When TiSi₃O₈ (P3m1) ((10-10)-plane biaxial strain: +4.5%, cell clamped out of plane) is calculated with r²SCAN (remark: doubtful), the electron effective mass m* is 6.04 m0.
When In₂Ag₄Cl₅Br (P3m1) ((10-10)-plane biaxial strain: +2%, cell clamped out of plane) is calculated with PBE, the electron effective mass m* is 0.42 m0.
When CdZnSeTe (Pm) (+2% biaxial strain in the (001) plane) is calculated with PBE, the electron effective mass m* is 0.06 m0.
When Ga₅AlN₆ (R3) is calculated with PBE+D4, the electron effective mass m* is 0.19 m0.
When CdBe₄Se₅ (I-4m2) is calculated with PBEsol, the electron effective mass m* is 0.34 m0.
We ran r²SCAN on In₂O₃ (indium oxide) (C2/m) and found that its electron effective mass m* is 0.19 m0. When In2O3 (cubic, Ia-3) is measured, the electron mass is 0.3 m_e.
We ran PBEsol on CsRbZrF₆ (P-3m1) (P-3m1-ordered, unlike-pair fraction 100%) (remark: doubtful) and found that its electron effective mass m* is 2.86 m0.
We ran PBEsol on GeSiO4 (P321) (+2% biaxial strain in the (0001) plane, other dimensions held) and found that its electron effective mass m* is 0.59 m0.
We ran r²SCAN on PbCdSe₂ (R-3m) (-1.5% (0001) biaxial strain) and found that its electron effective mass m* is 0.19 m0.
We ran r²SCAN on YScInN3 (P3m1) (+4.5% shear strain between [11-20] and [1-100]) and found that its electron effective mass m* is 0.47 m0.
We ran r²SCAN on SrCaPt3O8 (R3m) and found that its electron effective mass m* is 1.58 m0.
We ran PBEsol on YIn₂AlO₆ (R3) (uniaxially strained by -0.8% along [0001]) and found that its electron effective mass m* is 0.31 m0.